DFT results

gaseous Cr(PF3)5 was studied in ωB97M-V//PBE0-D3(BJ), where its ET − ES equals 37.8 kJ mol⁻¹.